DFT results

Crystal, Symmetry, System, expt., Theory, Remark, Result
orthorhombic Pb2ZrTiO6 (PZT 50/50), Amm2, -, "PbZr0.5Ti0.5O3 (alloy): bulk modulus 76 GPa (ceramic, sample possibly porous)", GGA-PBE, -, compression modulus 60 GPa
cubic TaCoSb, F-43m, "neutral Ta self-interstitial, 24-atom cell, from the pure elements", -, r²SCAN, doubtful: it includes the strain energy of another functional's geometry, E_f 1.59 eV